| compound | system | functional | remark | formation energy (against CH4(g) and H2(g)) [eV] | change in adsorption energy from the clean surface (positive if weaker) [eV] |
|---|---|---|---|---|---|
| Rh(211) precovered with 15.0 O/nm², with cyclo[CCH2CH2CHCHCH2CH2CH] adsorbed | 1.07 nm² surface supercell | RPBE//rev-vdW-DF2 | the same calculation in rev-vdW-DF2 missed its lab check on clean surfaces; the surface itself rearranges; the search may have missed a lower arrangement of the layer | 9.93 | 1.15 |